Computed values

r2SCAN run on tetragonal ordered CdSe0.25S0.75 in I-42m finished: ΔHf = -0.79 eV atom⁻¹